DFT results

Compound	System	Functional	Remark	Weight of the assigned motion in the band [%]
hydroxylated m-HfO2(-111) (2.3 terminal OH and 2.3 μ-OH per nm²)	band of the wag of H bonded to Hf and Si (mixed with the bend of OH bonded to two Hf; the lower in wavenumber of 2 such; one mode per cell) at the reacting site after the step O-H* + SiH3(NSi2H6) → O-SiH3* + disilazane, 1.3 nm² cell	r2SCAN+rVV10	the product may have lower forms	44